Computed values

Fe3PtNi4 in R-3m by MACE-MPA-0 (machine-learned potential) -> lowest q = 0 optical phonon frequency ν_opt (minus sign if imaginary) 96.11 cm⁻¹